Computed values

According to r²SCAN, a Cu-for-Si substitution (Cu$_{\mathrm{Si}}$) in zircon (ZrSiO$_4$) (remark: the spin is unsure) has a local moment on the Cu atom (charge -2, in its PAW sphere) of 0.67 μB.